Mg2InNpO6 (R3, rhombohedral)
functional: r2SCAN
electron mass (along c): 28 m_e

V4Co5Sb5 (I-4, tetragonal)
functional: r2SCAN
electron mass (in the ab plane): 3.7 m_e
electron mass (along c): 1.1 m_e

Ba2GdBiO6 (C2/m, monoclinic)
functional: r2SCAN
electron mass (at 5° from the normal to the bc plane): 0.51 m_e
electron mass (across that direction): 0.49 m_e

NaYSiS4 (P21/m, monoclinic)
functional: r2SCAN
electron mass (along b): 0.67 m_e
electron mass (at 6° from a): 0.85 m_e
electron mass (at 6° from the normal to the ab plane): 7.8 m_e

Na3USn2Se6 (C2/m, monoclinic)
functional: r2SCAN+rVV10
electron mass (along b): 8.7 m_e
electron mass (at 14° from [10−1]): 10 m_e
electron mass (at 15° from [101]): 22 m_e

Li3PdNp2S6 (C2/m, monoclinic)
functional: r2SCAN
electron mass (along b): 5.6 m_e
electron mass (normal to the bc plane): 8.3 m_e
electron mass (along c): 19 m_e

NaCa2SbBr8 (P2/m)
functional: r2SCAN+rVV10
electron mass (along [101]): 0.27 m_e
electron mass (at 4° from [10−1]): 4.1 m_e

C10H14CuN4O12 (P-1, triclinic)
functional: r2SCAN+rVV10
electron mass (at 14° from a): 26 m_e

CaHf(SO4)3 (R3c, rhombohedral)
functional: r2SCAN
electron mass (in the ab plane): 5.5 m_e
electron mass (along c): 3.5 m_e

ZnGaAlTe4 (I-4)
functional: r2SCAN+rVV10
electron mass (in the ab plane): 0.39 m_e
electron mass (along c): 0.47 m_e

BaZrWN4 (P21/m, monoclinic)
functional: r2SCAN
electron mass (along b): 0.78 m_e
electron mass (at 17° from c): 1.6 m_e
electron mass (at 17° from the normal to the bc plane): 3.5 m_e

TlCaBr3 (Cmcm, orthorhombic)
functional: r2SCAN+rVV10
electron mass (along a): 0.43 m_e
electron mass (along b): 0.51 m_e
electron mass (along c): 0.62 m_e